Calculated properties

formula	space group	system	functional	RPBE molecular adsorption energy of H<sub>2</sub> [eV]
Rh<sub>4</sub>Zn<sub>3</sub>As	P4/mmm	(1 0 0) surface plane	RPBE	-0.24